Calculated properties

| crystal | symmetry | system | functional | remark | result |
|---|---|---|---|---|---|
| C12H20CoN2O12 | C2/m | at a pressure of 0.5 GPa | r2SCAN+rVV10 | doubtful: it relaxed to a cell whose proportions differ from the given one's by over 8% | lowest ω_opt(Γ) (< 0 if imaginary) -313.5 1/cm |
| Pb4MgSSe4 | I4/m | (001) biaxial strain, ε = +0.5% | HSE | - | unit-cell parameter a 9.500 Å; unit-cell parameter c 6.084 Å; crystallographic density Dx 7.264 g/cm³; mean nearest-neighbour distance 2.831 Å; shortest S nearest-neighbour distance 2.913 Å; distance from sulfur to the furthest atom in its first coordination sphere 3.042 Å |
| Co2Ca2N3 | C2/m | - | GGA-PBEsol | doubtful | net magnetization 0.16 Bohr magnetons per atom |
| BiZnCs | P4/nmm | - | r²SCAN | - | DOS within ~0.2 eV of EF 0.133 states/eV per atom |